[r2SCAN+rVV10] (01-12)-oriented InF3 surface, ligand transfer F* + SOCl2 → Cl* + SOFCl, which hands Cl to a top In atom (originally bonded to 6 F), 1.17 nm² slab cell: length of the new Cl-In bond in the product = 2.55 Å
[r2SCAN+rVV10] initially bare NiAl(110), after adsorbing 17.3 F per nm², 0.92 nm² cell (remark: a rebuilt layer, which a real surface needn't reach; from a provisional projection): mean ICOHP of the intact back bonds to Ni before the modification (lifted surface Al bonded to 3 F of the added atoms) = -1.53 eV, mean ICOHP of the intact back bonds to Ni after the modification (lifted surface Al bonded to 3 F of the added atoms) = -1.72 eV
[r2SCAN on HSE06 geometries] α-quartz germanium(IV) oxide, Hf on the Ge site adjacent to the H interstitial (Hf_Ge–H_i), charge 0, spin 1/2, about C1 symmetry, nucleus: Ge with 4 O at 1.76 to 2.18 Å, with the most spin (remark: this charge is never the stable one): quadrupole coupling eQVzz/h of ⁷³Ge = 24.4 MHz, net spin on the atom (in its Voronoi cell) = 0.412 electrons
[RPBE on r2SCAN geometries] nickel disilicide (space group Fm-3m, #225), Os on the Ni site (OsNi) (remark: not checked against measurements): solution energy (against bulk Os and bulk Ni) = -0.10 eV